Task: estimate the r2SCAN+rVV10 result for Ca8Bi5P (I-4, tetragonal).
Answer: mean Bader effective charge QB of Ca 1.37 e, mean Bader effective charge QB of Bi -1.77 e and mean Bader effective charge QB of P -2.09 e

Task: estimate the r2SCAN shifted to the HSE06 gap result for YCuTeS (P2_1/c, monoclinic).
Answer: zero-frequency electronic refractive index 3.25, ε∞ 10.6, 589 nm refractive index 3.82, long-wavelength birefringence 0.214, optical birefringence at 589 nm 0.387 and direct absorption edge (α = 1 μm⁻¹) 1.14 eV

Task: estimate the r2SCAN result for Hf2Ir2BiSb (Pm).
Answer: calculated electronic band gap 0.5 eV

Task: estimate the r2SCAN+U+rVV10 result for Ge3VCl9 (Cc, monoclinic).
Answer: calculated minimum vertical gap between the valence and conduction bands 1.20 eV

Q: What does r2SCAN+U give for Ba3Cu2RuO9 (C2/m, monoclinic)?
A: The per-atom electron population of the occupied Ba(5p) states is 5.9, the Ba 5p-band center vs. EF (occupied states) is -10.60 eV, the per-atom electron population of the occupied Cu(3d) states is 9.1, the Cu 3d-band center vs. EF (occupied states) is -3.90 eV, the per-atom electron population of the occupied Ru(4d) states is 5.4 and the Ru 4d-band center vs. EF (occupied states) is -5.48 eV.

Q: What does HSE06 give for Tl2ReI2Cl4 (C2/m, monoclinic)?
A: The calculated electronic band gap is 2.4 eV.

Q: What does r2SCAN give for ErAgW2O8 (C2/m)?
A: The electron effective mass mn* (density of states) is 5.8 m_e, the electron effective density of states (Nc) at 300 K is 3.5e+20 cm⁻³, the E_CB2 − E_CB1 is 0.07 eV, the hole effective mass is 3.1 m_e, the valence band DOS mass is 5.8 m_e and the effective density of states in the valence band at 300 K is 3.5e+20 cm⁻³.

Task: estimate the r2SCAN result for Cr3MnGa2 (P4mm, tetragonal).
Answer: volume magnetization μ0M 0.073 T and P(EF) -12 %

Task: estimate the r2SCAN result for Sr3GaSn3 (C2/m, monoclinic).
Answer: electric field gradient Vzz at Ga 0.94 ×10²¹ V/m², EFG asymmetry parameter η at the Ga site 0.52, abs(CQ) for Ga 3.87 MHz and highest pure quadrupole resonance frequency of gallium 2.02 MHz

Q: What does r2SCAN+rVV10 give for KVH2Cl8 (P-1, triclinic)?
A: The electric field gradient Vzz at K is -1.61 ×10²¹ V/m², the EFG asymmetry parameter η at the K site is 0.70, the abs(CQ) for K is 2.34 MHz, the highest pure quadrupole resonance frequency of potassium is 1.26 MHz, the electric field gradient Vzz at V is 1.21 ×10²¹ V/m² and the EFG asymmetry parameter η at the V site is 0.38.

Task: estimate the r2SCAN result for ZrFeSi2 (Cmce, orthorhombic).
Answer: K0 140 GPa

Q: What does r2SCAN+rVV10 give for Y2Bi (Pnma)?
A: The Y–Bi nearest-neighbor distance is 3.14 angstrom.